Calculated properties

| Formula | Space group | Case | Theory | Result |
|---|---|---|---|---|
| CoIrGe$_{2}$ | Pmn2$_{1}$ | +2% uniaxial strain along [010] | PBEsol | density of states within about 0.2 eV of the Fermi level 0.737 states/eV per atom; energy relative to the unstrained cell 1.902 meV/atom; uniaxial stress, positive in tension 2.221 GPa |
| In$_{4}$Sn$_{3}$Pb | C222 | - | HSE06 | density of states within about 0.4 eV of the Fermi level 0.443 states/eV per atom; energy of mixing from InSn and InPb in the I41/amd structure 1.530 meV/atom |